First-principles data

La2FeAlO6 (space group R-3); MACE-MPA-0 (machine-learned potential) (remark: not the ground state); elastic constant C44 73.81 GPa
ordered In0.5Ga0.5As0.75Sb0.25 (space group R3m); PET-MAD-S 1.6 (machine-learned potential); elastic constant C44 25.37 GPa; Poisson's ratio (Hill average) 0.276; Vickers hardness (empirical estimate) 4.371 GPa; longitudinal speed of sound in a polycrystal 4.137 km/s; transverse speed of sound in a polycrystal 2.300 km/s; elastic Debye temperature 253.7 K
IrCo2Pt3 (space group P-3m1); MACE-MPA-0 (machine-learned potential); elastic constant C44 101.2 GPa; Poisson's ratio (Hill average) 0.312
TlBiF4 (space group P-421m); SevenNet-0 (machine-learned potential); elastic constant C44 4.15 GPa; Poisson's ratio (Hill average) 0.384; longitudinal speed of sound in a polycrystal 2.671 km/s; transverse speed of sound in a polycrystal 1.159 km/s; elastic Debye temperature 137.4 K
MnCrIr6Si8 (space group R3); PET-OMat-S (machine-learned potential); elastic constant C44 42.89 GPa; highest zone-centre vibration of the computed cell 462.6 cm⁻¹; energy of mixing from CrIr3Si4 and MnIr3Si4 in the R3 structure 0.056 meV/atom
TiTaRu2 (space group P4/mmm); PET-MAD-S 1.6 (machine-learned potential); elastic constant C44 85.29 GPa
ScIn3O6 (space group R3); SevenNet-0 (machine-learned potential); elastic constant C44 56.32 GPa; Poisson's ratio (Hill average) 0.338; longitudinal speed of sound in a polycrystal 6.096 km/s; transverse speed of sound in a polycrystal 3.015 km/s; elastic Debye temperature 428.8 K
Cs3TaO8 (space group I-42m); MACE-MPA-0 (machine-learned potential); elastic constant C44 12.72 GPa; Poisson's ratio (Hill average) 0.318; longitudinal speed of sound in a polycrystal 3.224 km/s; transverse speed of sound in a polycrystal 1.664 km/s; elastic Debye temperature 204.4 K